Relaxed structures from a DFT study of Al(N(CH3)2)Cl adsorbed on Al-terminated NiAl(100)

They can include metastable forms and reference structures, such as a clean host or a free molecule. Learned potentials proposed many of the starting structures, and made any amorphous part.

A slab (Al49C2ClH6NNi36), relaxed in rev-vdW-DF2 with the first 48 atoms held:
95
Lattice="10.3862 0 0 -3.9947 9.5872 0 0 0 25" pbc="T T F"
Al 1.997 0.4 6
Al 5.992 1.198 6
Al -0.399 1.997 6
Al 3.595 2.796 6
Al 7.59 3.595 6
Al 1.198 4.394 6
Al 5.193 5.193 6
Al -1.198 5.992 6
Al 2.796 6.791 6
Al 6.791 7.59 6
Al 0.399 8.389 6
Al 4.394 9.188 6
Ni 0 0 7.44
Ni 3.995 0.799 7.44
Ni 7.989 1.598 7.44
Ni 1.598 2.397 7.44
Ni 5.593 3.196 7.44
Ni -0.799 3.995 7.44
Ni 3.196 4.794 7.44
Ni 7.19 5.593 7.44
Ni 0.799 6.392 7.44
Ni 4.794 7.19 7.44
Ni -1.598 7.989 7.44
Ni 2.397 8.788 7.44
Al 1.997 0.4 8.881
Al 5.992 1.198 8.881
Al -0.399 1.997 8.881
Al 3.595 2.796 8.881
Al 7.59 3.595 8.881
Al 1.198 4.394 8.881
Al 5.193 5.193 8.881
Al -1.198 5.992 8.881
Al 2.796 6.791 8.881
Al 6.791 7.59 8.881
Al 0.399 8.389 8.881
Al 4.394 9.188 8.881
Ni 0 0 10.321
Ni 3.995 0.799 10.321
Ni 7.989 1.598 10.321
Ni 1.598 2.397 10.321
Ni 5.593 3.196 10.321
Ni -0.799 3.995 10.321
Ni 3.196 4.794 10.321
Ni 7.19 5.593 10.321
Ni 0.799 6.392 10.321
Ni 4.794 7.19 10.321
Ni -1.598 7.989 10.321
Ni 2.397 8.788 10.321
Al 0.405 8.4 11.749
Al 1.995 0.414 11.755
Al 6.015 1.187 11.777
Al -0.399 1.997 11.792
Al 3.599 2.805 11.756
Al 7.625 3.593 11.771
Al 1.171 4.391 11.782
Al 5.195 5.206 11.779
Al -1.217 5.971 11.767
Al 2.791 6.81 11.771
Al 6.777 7.562 11.768
Al 4.393 9.186 11.792
Ni 5.648 3.203 13.121
Ni 4.002 0.823 13.167
Ni 3.185 4.789 13.185
Ni 0.761 6.437 13.18
Ni -1.607 7.996 13.176
Ni -3.945 9.539 13.212
Ni 7.96 1.626 13.332
Ni 1.645 2.42 13.292
Ni 7.167 5.528 13.321
Ni 4.76 7.155 13.303
Ni 2.38 8.812 13.306
Ni -0.829 3.973 13.356
Al 2.041 0.388 14.605
Al -0.35 1.934 14.586
Al 3.651 2.809 14.628
Al 1.204 4.444 14.62
Al -1.19 6.042 14.572
Al 2.736 6.771 14.614
Al 6.796 7.564 14.591
Al 0.359 8.414 14.609
Al 4.418 9.188 14.601
Al 5.903 1.21 14.707
Al 5.111 5.145 14.703
Al 7.591 3.587 14.762
Al 5.376 3.147 16.631
N 7.325 3.542 16.738
H 7.873 1.495 17.006
H 7.05 5.644 16.998
C 8.054 2.474 17.471
H 9.141 2.675 17.465
C 7.59 4.81 17.468
H -1.715 5.036 17.466
H 7.71 2.436 18.517
H 7.252 4.717 18.513
Cl 4.731 3.028 18.681

A slab (Al49C2ClH6NNi36), relaxed in rev-vdW-DF2 with the first 48 atoms held:
95
Lattice="10.3862 0 0 -3.9947 9.5872 0 0 0 25" pbc="T T F"
Al 1.997 0.4 6
Al 5.992 1.198 6
Al -0.399 1.997 6
Al 3.595 2.796 6
Al 7.59 3.595 6
Al 1.198 4.394 6
Al 5.193 5.193 6
Al -1.198 5.992 6
Al 2.796 6.791 6
Al 6.791 7.59 6
Al 0.399 8.389 6
Al 4.394 9.188 6
Ni 0 0 7.44
Ni 3.995 0.799 7.44
Ni 7.989 1.598 7.44
Ni 1.598 2.397 7.44
Ni 5.593 3.196 7.44
Ni -0.799 3.995 7.44
Ni 3.196 4.794 7.44
Ni 7.19 5.593 7.44
Ni 0.799 6.392 7.44
Ni 4.794 7.19 7.44
Ni -1.598 7.989 7.44
Ni 2.397 8.788 7.44
Al 1.997 0.4 8.881
Al 5.992 1.198 8.881
Al -0.399 1.997 8.881
Al 3.595 2.796 8.881
Al 7.59 3.595 8.881
Al 1.198 4.394 8.881
Al 5.193 5.193 8.881
Al -1.198 5.992 8.881
Al 2.796 6.791 8.881
Al 6.791 7.59 8.881
Al 0.399 8.389 8.881
Al 4.394 9.188 8.881
Ni 0 0 10.321
Ni 3.995 0.799 10.321
Ni 7.989 1.598 10.321
Ni 1.598 2.397 10.321
Ni 5.593 3.196 10.321
Ni -0.799 3.995 10.321
Ni 3.196 4.794 10.321
Ni 7.19 5.593 10.321
Ni 0.799 6.392 10.321
Ni 4.794 7.19 10.321
Ni -1.598 7.989 10.321
Ni 2.397 8.788 10.321
Al 2.012 0.411 11.74
Al 6.787 7.566 11.743
Al 0.409 8.396 11.742
Al 6.004 1.215 11.789
Al -0.425 2.008 11.77
Al 3.626 2.8 11.794
Al 7.584 3.589 11.809
Al 1.184 4.386 11.761
Al 5.205 5.169 11.8
Al -1.21 5.97 11.756
Al 2.798 6.796 11.755
Al 4.383 9.217 11.77
Ni -1.614 8 13.146
Ni 4.005 0.793 13.241
Ni 1.592 2.393 13.177
Ni 3.189 4.79 13.206
Ni 0.8 6.387 13.155
Ni 4.786 7.217 13.167
Ni -3.955 9.569 13.152
Ni -0.806 3.99 13.33
Ni 7.188 5.573 13.3
Ni 2.392 8.783 13.274
Ni 7.971 1.634 13.385
Ni 5.629 3.192 13.435
Al 2.008 0.382 14.589
Al -0.333 1.941 14.579
Al 1.212 4.417 14.62
Al -1.162 6.061 14.562
Al 2.773 6.787 14.615
Al 6.798 7.615 14.569
Al 0.356 8.342 14.557
Al 4.447 9.16 14.594
Al 5.961 1.108 14.651
Al 3.476 2.794 14.687
Al 5.11 5.331 14.686
Al 7.661 3.664 14.765
Al 5.407 3.359 16.39
N 7.369 3.693 16.755
Cl 5.692 1.004 16.985
H 8.23 1.749 17.011
H 6.87 5.759 16.999
C 7.531 5 17.44
H -1.809 5.353 17.359
C 8.227 2.733 17.493
H -1.122 3.112 17.521
H 7.871 2.614 18.531
H 7.284 4.898 18.511
